First-principles data

crystal  space group  method  formation energy referenced to the I-4 phases of BeAg2SnS4 and BeAg2SnTe4 [meV atom⁻¹]
monoclinic SnAg2BeTe2S2  C2  hybrid DFT (HSE06)  32.62